Relaxed structures from a DFT study of Be on B's site next to N on B's site in BN (P63/mmc); at the measured lattice

They can include metastable forms, forms that only their symmetry keeps from distorting, and reference structures, such as a clean host or a free molecule. Many lattices were held, and may come from another functional. Learned potentials proposed many of the starting structures, and made any amorphous part.

A supercell with the defect (82 B, 1 Be and 85 N atoms, charge -1), relaxed in r2SCAN:
168
Lattice="-8.764 6.5056 -6.661 -8.764 6.5056 6.661 8.764 6.5056 -6.661" pbc="T T T"
N -0.008 11.55 -11.706
B -1.259 12.318 -11.705
N -1.238 13.775 -11.678
B -6.259 9.397 -8.331
B -3.755 9.396 -8.325
B -1.253 9.393 -8.285
B 1.25 9.396 -8.312
B 3.756 9.396 -8.323
N -5.009 10.119 -8.325
N -2.504 10.119 -8.312
N 0 10.119 -8.305
N 2.504 10.119 -8.32
B -5.007 11.564 -8.336
B -2.503 11.562 -8.338
B -0.001 11.563 -8.329
N -6.26 12.288 -8.328
N -3.756 12.287 -8.335
N -1.252 12.287 -8.332
B -6.261 13.733 -8.328
B -3.756 13.731 -8.339
B -1.252 13.731 -8.338
N -5.008 14.456 -8.332
N -2.504 14.456 -8.335
B -5.008 15.902 -8.33
N -6.259 16.625 -8.326
N 6.265 5.16 -5.061
N -6.258 5.065 -4.988
N -3.756 5.068 -4.984
N -1.254 5.07 -4.984
N 1.248 5.074 -4.985
N 3.753 5.078 -4.988
B -7.529 5.771 -5.015
B -5.012 5.789 -4.988
B -2.505 5.792 -4.982
B 0.001 5.794 -4.983
B 2.513 5.796 -4.988
B 5.022 5.816 -5.017
N -7.513 7.231 -5.011
N -5.009 7.236 -4.992
N -2.505 7.237 -4.979
N -0.001 7.24 -4.979
N 2.504 7.25 -4.991
N 5.002 7.274 -5.006
B -8.758 7.972 -5.009
B -6.265 7.954 -5.002
B -3.757 7.958 -4.986
B -1.252 7.96 -4.98
B 1.254 7.964 -4.986
B 3.757 7.983 -4.998
B 6.264 7.977 -5.008
N -8.755 9.419 -4.998
N -6.26 9.405 -5.006
N -3.755 9.404 -4.991
N -1.252 9.406 -4.982
N 1.251 9.41 -4.991
N 3.759 9.43 -5.003
B -10.01 10.14 -4.981
B -7.508 10.137 -5.013
B -5.008 10.125 -5.004
B -2.503 10.127 -4.989
B 0 10.13 -4.989
B 2.503 10.138 -5.002
N -10.007 11.58 -4.953
N -7.507 11.583 -5.034
N -5.005 11.57 -5.013
N -2.504 11.572 -4.996
N -0.001 11.575 -4.995
B -8.765 12.303 -5
B -6.256 12.297 -5.029
B -3.755 12.294 -5.005
B -1.253 12.296 -4.996
N -8.764 13.736 -5.015
N -6.262 13.736 -5.032
N -3.757 13.739 -5.006
N -1.254 13.741 -4.998
B -7.515 14.468 -4.997
B -5.01 14.463 -5.009
B -2.505 14.464 -4.999
N -9.931 15.797 -5.031
N -4.996 15.907 -4.988
B -8.757 16.575 -4.999
B -6.248 16.629 -4.966
N -7.475 15.901 -4.932
N -9.969 14.453 -4.564
B -2.503 2.889 -1.664
B 0.001 2.889 -1.667
N -3.755 3.613 -1.663
N -1.252 3.613 -1.664
N 1.252 3.613 -1.667
B -6.26 5.059 -1.665
B -3.755 5.06 -1.658
B -1.252 5.06 -1.659
B 1.252 5.059 -1.665
N -7.512 5.782 -1.669
N -5.008 5.782 -1.663
N -2.504 5.782 -1.656
N 0 5.782 -1.658
B -7.511 7.227 -1.671
B -5.006 7.229 -1.658
B -0.002 7.229 -1.651
N -8.764 7.95 -1.673
N -6.26 7.951 -1.666
N -3.756 7.951 -1.654
N -1.252 7.95 -1.657
N 1.252 7.951 -1.659
B -11.267 9.395 -1.67
B -8.764 9.395 -1.667
B -6.259 9.397 -1.661
B 1.251 9.396 -1.659
N -12.519 10.119 -1.667
N -10.016 10.119 -1.662
N -7.513 10.12 -1.665
N -5.009 10.119 -1.658
N 0.001 10.119 -1.657
B -15.024 11.565 -1.664
B -12.519 11.566 -1.658
B -7.513 11.566 -1.655
B -5.008 11.564 -1.655
B 0 11.563 -1.657
N -13.771 12.288 -1.661
N -6.261 12.288 -1.658
N -3.757 12.287 -1.662
N -1.251 12.287 -1.663
B -13.769 13.734 -1.661
B -6.262 13.733 -1.655
B -3.757 13.731 -1.662
B -1.252 13.731 -1.664
N -15.023 14.456 -1.668
N -5.009 14.456 -1.665
N -2.504 14.455 -1.667
B -2.503 7.229 -1.645
B -3.755 9.396 -1.643
B -1.252 9.395 -1.633
N -2.504 10.119 -1.643
B -10.016 11.566 -1.648
B -2.504 11.563 -1.644
N -11.267 12.288 -1.64
N -8.765 12.289 -1.64
B -11.265 13.737 -1.617
B -8.769 13.737 -1.614
N -12.519 14.456 -1.642
N -10.017 14.457 -1.554
N -7.513 14.456 -1.641
N -6.262 5.072 1.65
N -3.741 5.094 1.632
B -5.005 5.796 1.637
N -5.005 7.224 1.637
N -2.46 7.258 1.643
Be -2.493 10.111 1.645
N -2.499 2.92 1.664
B -3.746 3.648 1.651
B -7.512 5.794 1.656
B -2.478 5.823 1.662
N -7.515 7.236 1.655
B -8.765 7.96 1.661
B -6.255 7.961 1.654
B -3.749 7.978 1.676
N -11.268 9.404 1.666
N -8.775 9.405 1.665
N -6.291 9.405 1.67
N -3.839 9.369 1.741
B -12.517 10.127 1.672
B -10.02 10.129 1.669
B -7.523 10.13 1.669
B -5.023 10.118 1.697
N -7.511 5.782 4.994
B -7.511 7.227 4.992
N -8.763 7.95 4.991
